Q: What does the learned potential PET-MAD (at r2SCAN's structures) give for orthorhombic Ca3Cu3Si4 [Cmcm, no. 63]?
A: The formation energy predicted by a machine-learning potential is -0.470 eV per atom, the E − E(mixture or other trial) by ML potential is 3 meV atom⁻¹ and the pressure predicted by a machine-learning interatomic potential for the DFT-relaxed cell is 0.1 GPa.

Task: estimate the r2SCAN result for MnFeScO4 [P-4m2].
Answer: maximum on-site magnetic moment 3.89 μ_B, magnetisation μ0M 0.00 T and ferromagnetic stabilization energy relative to the lowest competing magnetic order -351 meV per magnetic atom

Task: estimate the r2SCAN result for monoclinic Ca2Fe2IrO8 [C2, no. 5].
Answer: theoretical VBM–CBM gap 0.6 eV

Q: What does r2SCAN give for CaB2C6 [Fmm2]?
A: The E_form is -0.2 eV per atom.